Calculations on monoclinic SnAg3F7 (space group Cm, no. 8) (under an applied pressure of 2 GPa) with PBEsol (remark: doubtful) yield a static permittivity of 11.5.